Simulation summary

## interstitial In impurity in a-Si:H with hydrogen concentration of 10 at.%, q = +1, midgap Fermi level, mean over the most stable site in each supercell
r2SCAN+rVV10 on r2SCAN geometries results
remark: not checked against measurements; a learned potential made the glass
solution energy with respect to elemental bulk In: -0.31 eV
dissolution energy with respect to a free In atom: -2.96 eV

## P-covered Ir(111) surface (atomic P adlayer), supercell area of 1.03 nm²
rev-vdW-DF2 results
remark: the surface itself rearranges; at best metastable in rev-vdW-DF2
average formation energy per adsorbate at a coverage of 16.5 nm⁻², relative to gas-phase PH₃ and H₂: -0.91 eV

## HfO₂ with the tetragonal P42/nmc structure, lattice-matched to the polar phase's (111) plane under -1% biaxial strain, in its own preferred orientation by energy
GGA-PBEsol results
remark: not checked against measurements
average high-frequency dielectric constant ε_∞: 5.18

## amorphous In-Ga-Zn-O (In:Ga:Zn = 2:1:2), Zn atom (neighbours O at 1.90 and 1.98 Å; H at 1.61 Å; nearest metal In at 2.82 Å; 1.61 Å from the defect) at an O vacancy holding one H (charge 0; as H on metal; the missing O was bonded to 2 In and 1 Zn; nearest metals Zn at 1.8 Å, In at 2.1 Å, In at 2.4 Å, Zn at 2.9 Å and Ga at 3.6 Å)
HSE06 on r2SCAN geometries results
remark: a learned potential made the glass; this form is never the stable one in HSE06
s-orbital spin population in the atom's PAW sphere: 0.031 electrons
n_p↑ − n_p↓ within the atomic PAW sphere: 0.058 electrons
on-site d spin population (PAW sphere): 0.009 electrons

## gas-phase reaction GaCl2(NHiPr) → GaHCl2 + HN=CMe2
transition-state theory on ωB97M(2)//PBE0-D3(BJ) results
remark: not checked against measurements
decadic logarithm of k∞ in s⁻¹ at a temperature of 200 °C: -3.9
decadic logarithm of k∞ in s⁻¹ at a temperature of 300 °C: -0.9
decadic logarithm of k∞ in s⁻¹ at a temperature of 400 °C: 1.2

## amorphous SiO2 with 4.1 OH per nm², band of the bend of OH bonded to Si (the higher in wavenumber of 2 such; one mode per cell) at the reacting site before the step O-H* + O-SiH3* → (O)2SiH2* + H2 (earlier: SiH3(NiPr2) binds at O-H and loses NiPr2 as HNiPr2), 1.5 nm² cell
GGA-PBEsol results
remark: not checked against measurements; one small patch, and a learned potential made the glass
out-of-plane IR intensity per cell: 35 km/mol

## reaction C2H6* → 2 CH3* on Ni-terminated δ-Ni2Si(100) (axes b < a < c)
rev-vdW-DF2 results
remark: this method missed its lab check
activation barrier relative to the adsorbed reactant: 1.87 eV
apparent activation barrier, referenced to the gas-phase reactant: 1.49 eV

## thermal ALD of TiAl on Al-terminated γ-TiAl(110) from Ti(N(CH3)2)2Cl2, then Al(N(CH3)2)3, then H2, doses: 10 Pa for 2 s then 100 Pa for 10 s then 100 Pa for 10 s, with 5 s purges
a mean-field microkinetic model on r2SCAN+rVV10//rev-vdW-DF2 (worse than guessing on published processes) results
remark: this model missed its lab check; growth from the precursor alone may be false; the model has no sink for the precursor's carbon, so any that stays limits growth; saturation is unsure, as dense layers rebuild the surface; the slab's lower magnetic state isn't used; no growth of TiAl, with solid TiC favoured; that may be false, as this functional puts deposition too far uphill
net growth per cycle of aluminum at a deposition temperature of 100 °C: 0.00 atoms/nm²
net growth per cycle of titanium at a deposition temperature of 100 °C: 0.00 atoms/nm²
net growth per cycle of aluminum at a deposition temperature of 200 °C: 0.00 atoms/nm²
net growth per cycle of titanium at a deposition temperature of 200 °C: 0.00 atoms/nm²
net growth per cycle of aluminum at a deposition temperature of 400 °C: 0.00 atoms/nm²
net growth per cycle of titanium at a deposition temperature of 400 °C: 0.00 atoms/nm²